First-principles data

| formula | space group | functional | remark | total magnetic moment per atom [μB per atom] |
|---|---|---|---|---|
| FrBO2 | Pnma | r²SCAN+rVV10 | - | 0.00 |
| SnGeF4 | Cmce | r²SCAN+rVV10 | - | 0.00 |
| Rb3Al11O18 | P-3m1 | r²SCAN+rVV10 | - | 0.00 |
| Ag3Al5S9 | P2_1 | r²SCAN+rVV10 | - | 0.00 |
| Rb3Mg3CH3Br8 | Ama2 | r²SCAN+rVV10 | - | 0.00 |
| Cu3Si2 | R-3m | r2SCAN | - | 0.00 |
| La3Ni2Cu9 | Immm | r2SCAN | - | 0.00 |
| Hf4Te23 | C2/m | r²SCAN+D4 | - | 0.00 |
| Y4Sb3O | P4/nmm | PBEsol | - | 0.00 |
| Bi2Si2O7 | Aea2 | r2SCAN | - | 0.00 |
| Cs4WAs2Se2 | Ccc2 | r2SCAN | - | 0.00 |
| Be2Zn | Fd-3m | r2SCAN | - | 0.00 |
| Cs3Ta2As4O12Cl | P21/m | r2SCAN | - | 0.00 |
| CrPt5Si | P4/mmm | r2SCAN | - | 0.42 |
| TlPb7 | Fm-3m | r2SCAN | - | 0.00 |
| SrZrSb | I4/mmm | r²SCAN+rVV10 | the magnetic order is undecided | 0.07 |
| Ni2Mn2Th5N9 | I4/mmm | r²SCAN+rVV10 | - | 0.00 |
| Au5Al6O12 | Amm2 | r2SCAN | - | 0.00 |
| Y7GeW8O32 | P1 | r²SCAN+U | - | 0.00 |
| Zn3CoMn3O7 | P6_3 | r2SCAN | - | 0.00 |
| Ta3Co4Be8 | Fm-3m | r2SCAN | - | 0.00 |
| Fe6AlGe | P-6m2 | r2SCAN | - | 1.88 |
| ZnNi9O10 | P-1 | r²SCAN+U | - | 0.10 |
| Cu2InAlTe4 | I-42m | HSE06+D3 | - | 0.00 |